| Crystal | Symmetry | System | Functional | Remark | WF [eV] |
|---|---|---|---|---|---|
| MgIrZn2(100) surface | I4/mmm, No. 139 | 7.6 Å thick film | PBEsol | - | 4.21 |
| Ni2AuIn2(100) surface | P4/mbm, No. 127 | 6.9 Å thick film | HSE06 | doubtful: the k-mesh, or the interpolation on it, may be too coarse | 4.09 |
| PdPtSb2(10-10) surface | P-3m1, No. 164 | 14.3 Å thick film | r2SCAN+SOC | - | 4.68 |
| Sc4PdNi2Zn(10-10) surface | R-3m, No. 166 | 6.5 Å thick film | vdW-DF2 | - | 3.76 |